First-principles data

rhombohedral Na2LiIrBr6 (R3) by r2SCAN+rVV10 shifted to the HSE06 gap => refractive index at 589 nm (across c) 1.98, refractive index at 589 nm (along c) 1.95
cubic MoFe4Rh (F-43m) by r2SCAN => interband ε2 (0.5 eV) 89, interband ε2 (0.75 eV) 65, interband ε2 (1 eV) 54, interband ε2 (1.25 eV) 43, interband ε2 (1.5 eV) 39, interband ε2 (2 eV) 36